Within transition-state theory on optB88-vdW//r2SCAN+rVV10, the reaction Ru(dmbd)(CO)3 → Ru(dmbd)(CO)2* + CO (Ru(dmbd)(CO)3 = tricarbonyl(2,3-dimethylbutadiene)ruthenium) at a full inhibitor layer of butylphosphonic acid (bound by BuPO3H2 + OH* → PC4H10O3* + H2O; 3.4 per nm²), less one molecule per cell, on a-SiO2 (4.1 OH/nm²) (1.45 nm² slab cell, gas phase at 10 Pa) (remark: not checked against measurements; a spectator ligand has slipped on or left its metal; from a constrained structure, not a true saddle; one patch of a glass that a learned potential made; the constraint may raise the top; the slab has a lower form; the true top may be higher; with estimated vibrations) is found to have a base-10 logarithm of the per-site net rate in s⁻¹ at 150 °C, assuming no competing reactions of -22.9, a base-10 logarithm of the per-site net rate in s⁻¹ at 250 °C, assuming no competing reactions of -18.7 and a base-10 logarithm of the per-site net rate in s⁻¹ at 350 °C, assuming no competing reactions of -15.8.